First-principles data

compound; symmetry; method; result
Ir1 Sc1 Zn4; F-43m; DFT (r2SCAN); "number of 3d electrons per scandium atom in filled states 2.2; scandium 3d band centre (filled states only, valence band top at zero) -2.58 eV; number of 5d electrons per iridium atom in filled states 8.4; iridium 5d band centre (filled states only, valence band top at zero) -2.68 eV; number of 3d electrons per zinc atom in filled states 9.9; zinc 3d band centre (filled states only, valence band top at zero) -8.01 eV"
Al1 Ir2 Ta1; P4/mmm; DFT (r2SCAN); "number of 5d electrons per iridium atom in filled states 8.0; barycentre of the filled part of the Ir 5d band referenced to the Fermi energy -3.40 eV; number of 5d electrons per tantalum atom in filled states 3.9; barycentre of the filled part of the Ta 5d band referenced to the Fermi energy -2.94 eV; number of 3p electrons per aluminum atom in filled states 2.3; barycentre of the filled part of the Al 3p band referenced to the Fermi energy -4.81 eV"
BaAg2BS4; I-42m; DFT (r2SCAN); "number of 4d electrons per silver atom in filled states 9.7; barycentre of the filled part of the Ag 4d band referenced to the Fermi energy -3.80 eV; number of 5p electrons per barium atom in filled states 6.0; barycentre of the filled part of the Ba 5p band referenced to the Fermi energy -12.23 eV; number of 2p electrons per boron atom in filled states 2.3; number of 3p electrons per sulfur atom in filled states 4.8"
Ba2Pt6InGa; R-3m; DFT (r2SCAN); "number of 5p electrons per indium atom in filled states 2.4; barycentre of the filled part of the In 5p band referenced to the Fermi energy -3.14 eV; number of 4s electrons per gallium atom in filled states 1.2; barycentre of the filled part of the Ga 4s band referenced to the Fermi energy -7.42 eV; number of 4p electrons per gallium atom in filled states 2.4; barycentre of the filled part of the Ga 4p band referenced to the Fermi energy -3.65 eV"